Simulation summary

Mg3NiPd2 (Cmmm)
functional: r2SCAN
remark: the magnetic order is undecided
net magnetic moment μ: 0.05 μ_B/atom